{"compound": "CoZn₁₅Sn₁₆Sb₁₆As₁₆", "space_group": "P1", "method": "r²SCAN+rVV10", "magnetic moment [μB per atom]": 0.00}
{"compound": "SrPd₂Ag₃", "space_group": "P6/mmm", "method": "r²SCAN", "ρ_calc [g/cm³]": 8.56, "energy above the lowest-energy combination of other phases [meV per atom]": 8, "cohesive energy of the solid [eV per atom]": 3.44, "density of states at the Fermi energy [per eV per atom]": 0.29}
{"compound": "NiPdTe", "space_group": "Pnma", "method": "GGA-PBEsol", "formation energy [eV per atom]": -0.28}
{"compound": "ZrTaNi₆", "space_group": "Pmma", "system": "(011) surface plane, without spin polarization", "method": "r²SCAN", "surface energy σ [J/m2]": 2.32}